Compound & Symmetry & Theory & Remark & Fe spin magnetic moment m$_s$ [μB] \\
\hline
La$_4$FeSb$_2$Se$_{10}$ & Pbcm & r2SCAN+D3 & D3 may have made this false & 3.23 \\